DFT results

Q: What does HSE06 ΔSCF on r2SCAN+rVV10 geometries give for a surface Al atom (bonded to 3 O, and to C of the adsorbate; 0.4 Å above the adsorbate-free surface's top heavy atom; one of 2 alike) beside intact adsorbed AlMe2(OiPr) on bare (0001) surface of α-Al₂O₃ (coverage 0.73 per nm²) (remark: its lab check passed, but had no case like this; at best metastable, as a reacted form is lower)?
A: The Al 2p3/2 BE shift from the substrate signal is 0.22 eV.